DFT results

| formula | symmetry | case | functional | remark | surface energy [J/m^2] |
|---|---|---|---|---|---|
| KNb4Si8N16(0001) slab | P-6m2 | - | r2SCAN meta-GGA | may be polar | 0.41 |
| RuIrSiP(10-1) slab | P21/c | - | r2SCAN meta-GGA | perhaps lowered by a distortion | 1.59 |
| LiNiAl2 | P63/mmc | (21-30) surface, no spin | r2SCAN meta-GGA | - | 1.19 |
| BiMg4Se2I | I-4 | (101) surface | r2SCAN meta-GGA | - | 0.44 |
| SiS2(112) slab | I41/acd | - | r2SCAN meta-GGA | - | 0.60 |
| AgCu2PSe4 | I-42m | (110) surface | r2SCAN meta-GGA | may be polar | 0.38 |
| SnO(SO4) | C2/c | (110) surface | r2SCAN meta-GGA | - | 0.45 |
| MgTiO3 | P21/c | (010) surface | r2SCAN meta-GGA | - | 1.18 |
| Th3Co3Sb4(321) slab | I-43d | - | r2SCAN meta-GGA | - | 1.14 |
| Mg2SnP2Te(114) slab | I-4m2 | - | r²SCAN+rVV10 | - | 0.73 |
| Ta2V4O9(10-10) slab | P-3c1 | - | r2SCAN meta-GGA | - | 1.55 |
| Ga4Al5Sb9(100) slab | I-4m2 | - | r²SCAN+rVV10 | - | 0.74 |
| Y5Ge4Se14(1-10) slab | P1 | - | r²SCAN+rVV10 | - | 0.53 |
| ZrFe3(10-17) slab | R-3m | - | r2SCAN meta-GGA | - | 2.39 |
| ZrAl2(211) slab | Fd-3m | - | r2SCAN meta-GGA | - | 1.77 |
| TaNb(112) slab | P42/mmc | - | r2SCAN meta-GGA | - | 2.49 |
| ZrTiTc(01-12) slab | P3m1 | - | GGA-PBEsol | - | 2.10 |
| Zn2AlSiPSe4(110) slab | C2221 | - | r2SCAN meta-GGA | - | 0.61 |
| LaNi4B | P6/mmm | (10-10) surface, no spin | r2SCAN meta-GGA | - | 1.86 |
| Nb12TlInSi4C6(11-21) slab | P-6 | - | r2SCAN meta-GGA | - | 2.05 |
| BaPdAs(10-11) slab | P63/mmc | - | r2SCAN meta-GGA | - | 0.81 |
| TaFeAs(111) slab | F-43m | spin polarization neglected | r2SCAN meta-GGA | may be polar | 2.26 |
| Al5Ge(001) slab | Cmmm | - | r2SCAN meta-GGA | - | 0.88 |
| Mn2FeRh3PdIn(010) slab | Pmn21 | - | r2SCAN meta-GGA | - | 1.46 |
| Ca2Cu3TaO6(13-1) slab | C2/m | - | r2SCAN meta-GGA | - | 0.78 |
| Hf3AsN3(2-1-12) slab | P-31m | - | r2SCAN meta-GGA | - | 1.13 |
| NaLi4Mg4Zn5BeAl5Te20(-131) slab | P1 | - | r2SCAN meta-GGA | may be polar | 0.40 |
| Ac2MgHfSe6(10-1) slab | P21/c | - | r²SCAN+rVV10 | - | 0.77 |
| Hf2Ni3Si4 | Cmce | (021) surface, no spin | r2SCAN meta-GGA | - | 2.02 |
| Cd15PdTe15(010) slab | Pc | - | r2SCAN meta-GGA | - | 0.25 |
| CaGdPt2(110) slab | P4/mmm | - | r2SCAN meta-GGA | - | 0.98 |
| spinel MgGa2O4(110) slab | - | - | r2SCAN meta-GGA | - | 1.67 |